We ran r²SCAN on tetragonal Pd5Zn2Al (I4/mmm) and found that its mean atoms-in-molecules (AIM) charge on Pd is -0.52 e, its mean atoms-in-molecules (AIM) charge on Zn is 0.48 e and its mean atoms-in-molecules (AIM) charge on Al is 1.66 e.

We ran r²SCAN on tetragonal FePd (P4/nmm) and found that its mean atoms-in-molecules (AIM) charge on Fe is 0.38 e and its mean atoms-in-molecules (AIM) charge on Pd is -0.38 e.